HSE06 on r2SCAN geometries run on amorphous InGaZnO4 of low density (5.53 g/cm³), O atom (bonded to 1 In and 2 Ga at 1.83 to 2.25 Å), defect-free, quenched sample 5 (remark: such values missed their lab check; a learned potential made the glass) finished: C_Q (e²qQ/h) of ¹⁷O = 5.36 MHz